{"formula": "β-InSe", "case": "neutral indium on the selenium site, 32-atom host supercell, Se-rich regime", "xc": "PBE+D3(BJ)", "formation enthalpy [eV]": 3.52}